First-principles data

crystal	space group	system	functional	remark	result
B$_2$Ti	P6/mmm	cobalt on the boron site (Co$_\text{B}$), Δμ$_i$ ≤ 0 and vacancy E$_f$ ≥ 0 as the only bounds on the rich limits, no limits from other compounds	optB86b-vdW on r²SCAN geometries	not checked against measurements; may not be converged with the cell's size	heat of solution of bulk cobalt at the Ti-rich limit 2.06 eV; heat of solution of bulk cobalt at the B-rich limit 3.71 eV
amorphous hydrogenated silicon nitride (SiN:H) with 20 atomic percent hydrogen (simulation cell Si$_{44}$N$_{62}$H$_{26}$)	-	one CO molecule, at the minimum-energy site of one simulation cell, centre 2.07 Å from the closest atom of the guest-free glass, closest contact C···H = 2.00 Å	r²SCAN on r²SCAN+rVV10 geometries	not checked against measurements; the glass is a bond-switching model; for the intact gas, which may also react with the glass	dissolution energy (referenced to the free gas, negative if favorable) 0.51 eV
RuAl	Pm-3m	Au on Al's site	RPBE on r²SCAN geometries	not checked against measurements	dissolution energy of Au with elemental bulk Au and Al as reference states 2.66 eV
silicon (amorphous, hydrogenated, 10 at.% H, cell formula H$_{12}$Si$_{108}$)	-	one NO molecule, at the minimum-energy site of one simulation cell, centre 2.33 Å from the closest atom of the guest-free glass, closest contact N···H = 2.24 Å	r²SCAN on r²SCAN+rVV10 geometries	not checked against measurements; a learned potential made the glass; the search can miss sites where the gas takes an electron or reacts; for the intact gas, which may also react with the glass	dissolution energy (referenced to the free gas, negative if favorable) 0.03 eV
Ta	Im$\bar{3}$m	silver interstitial (Ag$_\text{i}$)	optB86b-vdW on r²SCAN geometries	not checked against measurements	E$_{sol}$(Ag) vs. bulk Ag 5.43 eV
hydrogenated amorphous silicon carbonitride (SiCN:H) with 21% H (modelled as Si46N32C26H28)	-	one HCl molecule, at one cell's lowest site, centred 2.33 Å from the nearest atom of the undisturbed glass, closest contact H to H 1.31 Å	r²SCAN+rVV10	not checked against measurements; the glass is a bond-switching model; for the intact gas, which may also react with the glass	dissolution energy (referenced to the free gas, negative if favorable) -0.25 eV; zero-point energy (ZPE) contribution to the energy of solution 0.04 eV
MoSi$_2$	I4/mmm	aluminum on the molybdenum site (Al$_\text{Mo}$), Δμ$_i$ ≤ 0 and vacancy E$_f$ ≥ 0 as the only bounds on the rich limits, no limits from other compounds	optB86b-vdW on r²SCAN geometries	not checked against measurements; may not be converged with the cell's size	heat of solution of bulk aluminum at the Mo-rich limit 3.46 eV; heat of solution of bulk aluminum at the Si-rich limit 2.08 eV
an extra Sb atom in fluorosilicate glass (SiOF) with 7% F	-	charge +2, Fermi level at mid-gap, mean over cells' lowest sites	r²SCAN	not checked against measurements; the glass is a bond-switching model	incorporation energy with respect to bulk Sb 5.05 eV; solution energy relative to a free antimony atom 2.51 eV
RuSi	Pm$\bar{3}$m	sulfur interstitial (S$_\text{i}$), energetically preferred site, S with 2 Si and 4 Ru neighbors, referenced to S$_2$ gas	PBEsol on rescaled r²SCAN geometries	not checked against measurements; the small cell strains the interstitial, raising its energy	solution energy without ZPE correction 5.52 eV; solution energy with zero-point vibrational energy (ZPVE) evaluated at the r2SCAN level 5.57 eV
additional aluminum atom in the amorphous WO$_3$ matrix	-	q = +3 e, Fermi level in mid-gap, arithmetic mean over the global-minimum sites of the cells	r²SCAN+rVV10 on r²SCAN geometries	not checked against measurements; a learned potential made the glass	incorporation energy with respect to bulk Al -7.96 eV; solution energy relative to a free aluminum atom -11.69 eV
NiAl	Pm-3m	C trapped at a vacancy of Al, C next to 5 Ni and 1 Al, host Ni displaced off the lattice sites, including the vacancy's formation, C taken from diamond, removed Al referred to the pure element	r²SCAN+rVV10 on rescaled r²SCAN geometries	not checked against measurements	solution energy without ZPE correction 4.17 eV
TiN	Fm-3m	Pt on N's site, rich limits set by the pure elements or spontaneous vacancies, ignoring other compounds	PBEsol on r²SCAN geometries	not checked against measurements	heat of solution of bulk platinum at the Ti-rich limit 4.33 eV; heat of solution of bulk platinum at the N-rich limit 6.87 eV
extra Al atom in amorphous SiOₓ with x = 1.5	-	in the 0 charge state, mean over the most stable site of each cell	r²SCAN+rVV10 on r²SCAN geometries	not checked against measurements; the glass is a bond-switching model	incorporation energy with respect to bulk Al 1.26 eV; solution energy relative to a free aluminum atom -2.48 eV
AlRh	Pm$\bar{3}$m	bound F–vacancy pair, with the vacancy on the Al site,, F with 8 Rh and 6 Al neighbors, incl. vacancy formation, μ_F from HF with H$_2$ released, μ_Al from pure Al	r²SCAN	not checked against measurements	solution energy without ZPE correction 4.23 eV; zero-point-corrected energy of solution ΔE$_{sol}$ 4.14 eV
additional yttrium atom in the amorphous InGaZnO$_4$ matrix	-	q = +3 e, Fermi level in mid-gap, arithmetic mean over the global-minimum sites of the cells	DD-PBE0 on r²SCAN geometries	not checked against measurements; a learned potential made the glass	solution energy relative to a free yttrium atom -13.03 eV
Cu	Fm$\bar{3}$m	helium interstitial (He$_\text{i}$), most stable position, referenced to gas-phase He	PBEsol on rescaled r²SCAN geometries	not checked against measurements	solution energy without ZPE correction 4.17 eV; solution energy with zero-point vibrational energy (ZPVE) evaluated at the r2SCAN level 4.26 eV
additional Ru atom dissolved in a-SiC:H (42% H)	-	q = +1 e, Fermi level in mid-gap, arithmetic mean over the global-minimum sites of the cells	PBEsol on r²SCAN geometries	not checked against measurements; the glass is a bond-switching model	incorporation energy with respect to bulk Ru 2.44 eV; solution energy relative to a free ruthenium atom -5.33 eV
additional iridium atom in the amorphous HfO$_2$ matrix	-	in the 0 charge state, mean over the most stable site of each cell	r²SCAN	not checked against measurements; a learned potential made the glass; the glass settled further in some cells	incorporation energy with respect to bulk Ir 3.58 eV; solution energy relative to a free iridium atom -3.52 eV
additional ruthenium atom in the amorphous Zn$_2$SiO$_4$ matrix	-	in the 0 charge state, mean over the most stable site of each cell	DD-PBE0 on r²SCAN geometries	not checked against measurements; a learned potential made the glass	solution energy relative to a free ruthenium atom -2.31 eV
Si$_3$Ti$_5$	P6$_3$/mcm	nickel on the silicon site (Ni$_\text{Si}$)	RPBE on r²SCAN geometries	not checked against measurements; a lower electronic state may exist	dissolution energy of Ni with elemental bulk Ni and Si as reference states 1.56 eV
a-SiC:H (42 at.% H, Si$_{40}$C$_{44}$H$_{60}$)	-	one He atom, at the minimum-energy site of one simulation cell, centre 2.12 Å from the closest atom of the guest-free glass, closest contact He···H = 2.13 Å	PBE0-D3(BJ) on r²SCAN+rVV10 geometries	not checked against measurements; the glass is a bond-switching model	dissolution energy (referenced to the free gas, negative if favorable) 0.02 eV
V2N	P-31m	Ru on N's site, the lowest of the inequivalent sites, rich limits set by the pure elements or spontaneous vacancies, ignoring other compounds	RPBE on r²SCAN geometries	not checked against measurements	heat of solution of bulk ruthenium at the V-rich limit 3.27 eV; heat of solution of bulk ruthenium at the N-rich limit 5.82 eV
additional ruthenium atom in the amorphous Ta$_3$N$_5$ matrix	-	q = +1 e, Fermi level in mid-gap, arithmetic mean over the global-minimum sites of the cells	PBEsol on r²SCAN geometries	not checked against measurements; a learned potential made the glass; charge or spin leaves the guest in some cells; the glass settled further in some cells	incorporation energy with respect to bulk Ru -0.30 eV; solution energy relative to a free ruthenium atom -8.06 eV
amorphous SiCN:H with a hydrogen content of 39 at.% (simulation cell Si$_{36}$N$_{22}$C$_{28}$H$_{54}$)	-	one Ar atom, at the minimum-energy site of one simulation cell, centre 2.94 Å from the closest atom of the guest-free glass, closest contact Ar···H = 2.95 Å	PBE0-D3(BJ) on r²SCAN+rVV10 geometries	not checked against measurements; the glass is a bond-switching model	dissolution energy (referenced to the free gas, negative if favorable) -0.25 eV
TaN	P-62m	O trapped at a vacancy of Ta, the lowest of the inequivalent Ta sites, O next to 3 Ta and 6 N, including the vacancy's formation, O taken from O2 gas, removed Ta referred to the pure element	RPBE on rescaled r²SCAN geometries	not checked against measurements	solution energy without ZPE correction 0.50 eV; solution energy with zero-point vibrational energy (ZPVE) evaluated at the r2SCAN level 0.57 eV
TiC	Fm-3m	Ag on Ti's site, rich limits set by the pure elements or spontaneous vacancies, ignoring other compounds	r²SCAN	not checked against measurements	heat of solution of bulk silver at the Ti-rich limit 6.46 eV; heat of solution of bulk silver at the C-rich limit 5.66 eV
additional silicon atom in the amorphous Ta$_{50}$C$_{25}$N$_{25}$ matrix	-	seeded in the largest open-volume sites and relaxed, site-averaged	RPBE on r²SCAN geometries	not checked against measurements; a learned potential made the glass; the glass settled further at some sites	incorporation energy with respect to bulk Si 0.63 eV
NNb	P$\bar{6}$m2	silicon on the nitrogen site (Si$_\text{N}$)	r²SCAN	not checked against measurements	heat of solution of silicon (references: bulk Si, N$_2$) 5.88 eV
vitreous Si$_4$O$_5$N$_2$	-	one H2 molecule, at the minimum-energy site of one simulation cell, centre 3.17 Å from the closest atom of the guest-free glass, closest contact H···O = 2.89 Å	r²SCAN+rVV10	not checked against measurements; a learned potential made the glass	dissolution energy (referenced to the free gas, negative if favorable) -0.15 eV; zero-point energy (ZPE) contribution to the energy of solution 0.05 eV
amorphous SiBCN with 8% H (modelled as Si28B24N54C8H10)	-	one Ne atom, at one cell's lowest site, centred 3.16 Å from the nearest atom of the undisturbed glass, closest contact Ne to H 3.17 Å	r²SCAN on r²SCAN+rVV10 geometries	not checked against measurements; the glass is a bond-switching model	dissolution energy (referenced to the free gas, negative if favorable) -0.07 eV
CTa	Fm$\bar{3}$m	bound F–vacancy pair, with the vacancy on the C site,, F with 6 Ta and 12 C neighbors, incl. vacancy formation, μ_F from HF with H$_2$ released, μ_C from pure C	RPBE on rescaled r²SCAN geometries	not checked against measurements	solution energy without ZPE correction 1.61 eV; solution energy with zero-point vibrational energy (ZPVE) evaluated at the r2SCAN level 1.53 eV
Al	Fm-3m	B trapped at a vacancy, B next to 5 Al, including the vacancy's formation, B taken from B2H6 with release of H2	PBEsol on rescaled r²SCAN geometries	not checked against measurements	solution energy without ZPE correction 2.20 eV; solution energy with zero-point vibrational energy (ZPVE) evaluated at the r2SCAN level 1.86 eV